First-principles data

α-cristobalite SiO2(101) with 4.9 single silanols per nm², Cl atom (in Cl4Mo; bonded to Mo; one of 2 alike) of the adsorbed product of the step O-H* + MoCl5 → O-MoCl4* + HCl, coverage 0.61 per nm² by HSE06 ΔSCF on r2SCAN+rVV10 geometries (remark: its lab check passed, but had no case like this; the product may have lower forms) -> core-level Cl 2p3/2 binding energy (from the vacuum level of the adsorbate-free surface, calibrated to one measured line) 205.50 eV
Ru(0001)-(2×2) with 0.25 ML of O in hcp sites, Cl atom (bonded to 3 Ru of the surface) of reacted WOCl4 (split into Cl3OW (on O and Ru) and Cl (on Ru)), adsorbate coverage of 0.99 per nm² by RPBE ΔSCF on r2SCAN+rVV10 geometries (remark: its lab check passed, but had no case like this; other products may be lower) -> core-level Cl 2p3/2 binding energy (from the Fermi level, calibrated to one measured line) 198.51 eV